{"formula": "monoclinic zirconium dioxide", "case": "Au replacing Zr, charge 0, spin 1/2, about C1 symmetry, nucleus: Zr with 7 O at 2.08 to 2.18 Å, 2.08 Å from the atom with the most spin", "xc": "r2SCAN on HSE06 geometries", "remark": "this charge is never the stable one; the isotropic part is numerically unsure by about 3 MHz; the isotropic part lacks core polarization; in a test radical the isotropic part was over 25% off the all-electron value", "⁹¹Zr Fermi contact term A_iso [MHz]": 13.2}
{"formula": "HfZrO4", "sg": "Pc", "case": "Ga on Hf's site next to La on Zr's site, polar orthorhombic phase, Hf and Zr in alternate (001) planes, charge -1, spin 1/2, about C1 symmetry, nucleus: Zr with 7 O at 2.05 to 2.30 Å, 2.15 Å from the atom with the most spin", "xc": "PBEsol on HSE06 geometries", "remark": "this charge is never the stable one; the isotropic part is numerically unsure by about 3 MHz; the isotropic part lacks core polarization", "⁹¹Zr Fermi contact term A_iso [MHz]": 9.70}